Computed values

Task: estimate the HSE06 + spin-orbit coupling result for sample 2 of the contact of amorphous Co0.50Si0.50 on silicon with Si replaced by As at plane 4, site 2 (4 Si neighbours).
Answer: E_seg relative to the bulk -0.761 eV and ΦBn shift -1.06 eV

Task: estimate the PET-OMATPES (a learned potential) result for Σ7(123) Co GB (form 2) + S_i (site 1) + B_i (site 2) + B_i (site 3).
Answer: segregation energy normalised per defect -1.65 eV, grain boundary energy per unit area -1.89 J/m^2 and GB expansion eGB 1.02 Å

Task: estimate the MP2 (PySCF) result for the oxidative addition of the H3Si–SnH3 bond to Ga(NH2).
Answer: insertion barrier relative to separated reactants 101.65 kJ/mol and energy of reaction -78.09 kJ/mol

Task: estimate the HSE06 + spin-orbit coupling result for Al at film void site 2 (neighbors Mo ×1, Si ×5) in a-Mo0.33Si0.67/Si contact stack sample #3.
Answer: E_seg relative to the bulk -1.23 eV and ΦBn shift -0.0387 eV

Task: estimate the HSE06 (VASP, on a learned potential's structure) result for the oxygen diffusion step along a linkage running from Ge at the Si(0) position through Si(II) to CH2 at the O position at the interface between Si(001) and SiO2 (model A, entry no. 10, r(Si–Si) = 2.37 Å, θ(Si–O–Si) = 138°).
Answer: reaction energy of the hop 1.15 eV and migration barrier 4.35 eV

Task: estimate the PET-MAD (a learned potential) result for a Σ13(320) grain boundary in Cu with C in hole 1 and O in hole 3 and C for its roomy atom, in a 2-fold cell.
Answer: segregation energy normalised per defect -0.503 eV and GB expansion eGB 0.695 Å

Q: What does PET-MAD (a learned potential) give for a Σ3(111) molybdenum boundary with one C atom inserted in cavity 2 and another in cavity 3?
A: The segregation energy normalised per defect is -0.932 eV, the grain boundary energy per unit area is 0.0654 J/m^2 and the GB expansion eGB is 0.727 Å.

Q: What does PET-MAD (a learned potential) give for Cu Σ7(123) GB + S_i (site 1, 2× cell)?
A: The segregation energy normalised per defect is -0.62 eV, the grain boundary energy per unit area is 0.72 J/m^2 and the GB expansion eGB is 0.567 Å.

Task: estimate the PET-MAD (a learned potential) result for a 2-fold supercell of the Σ3(112) tungsten grain boundary with chlorine in interstice 1 and sulfur replacing the host atom at the spacious site.
Answer: segregation energy normalised per defect -1.53 eV and GB expansion eGB 1.28 Å

Task: estimate the HSE06 + spin-orbit coupling result for B substituting for Ge in the amorphous Ti0.50(Si,Ge)0.50 contact film on Si0.5Ge0.5 (site 5 with 2 Ti, 2 Ge and 2 Si neighbors, wide sample 9).
Answer: E_seg relative to the bulk -0.154 eV and ΦBn shift -0.0144 eV

Task: estimate the HSE06 + spin-orbit coupling result for sample 6 of the contact of amorphous Ti0.50Si0.50 on silicon with Si replaced by B at plane 4, site 1 (4 Si neighbours).
Answer: E_seg relative to the bulk -0.915 eV and ΦBn shift 0.806 eV

Q: What does r2SCAN (VASP, relaxed) give for the Se dopant occupying Si site 1 in plane 1 of an amorphous Ti0.33Si0.67 contact to Si (2 Ti and 3 Si nearest neighbors, sample 1)?
A: The E_seg relative to the bulk is -1.20 eV, the ΦBn shift is -0.233 eV and the ΔV (doped − undoped) is 4.65 Å3.

Task: estimate the r2SCAN result for a (10-11) grain boundary in Ru with B in hole 1.
Answer: segregation energy normalised per defect -1.22 eV, grain boundary energy per unit area -0.914 J/m^2, GB expansion eGB 0.516 Å and area-specific resistance (ASR) 0.5561 fΩ m²

Q: What does HSE06 give for As migration along Si²⁺-O-Si⁴⁺ at the Si(001)/SiO2 interface under -1.2% strain (model B, across site 21, Si-O-Si angle 150°)?
A: The formation energy with respect to the atom in crystalline silicon is 3.82 eV, the reaction energy of the hop is 0.338 eV and the migration barrier is 0.465 eV.

Task: estimate the PET-MAD (a learned potential) result for Ar hopping along O-Si⁴⁺-O in large amorphous SiO2, model A (around 18: Si-O-Si 121° and 139°).
Answer: formation energy with respect to the atom in crystalline silicon -6.45 eV and reaction energy of the hop -0.199 eV

Q: What does PET-MAD (a learned potential) give for the Si hop via Si(0)–C_Si–O, with C in place of Si(I), at the (110) Si/SiO2 boundary (model G, entry no. 55: r_Si–Si = 2.34 Å, θ_Si–O–Si = 150°) strained by +1.0%?
A: The formation energy with respect to the atom in crystalline silicon is 2.74 eV and the reaction energy of the hop is -2.40 eV.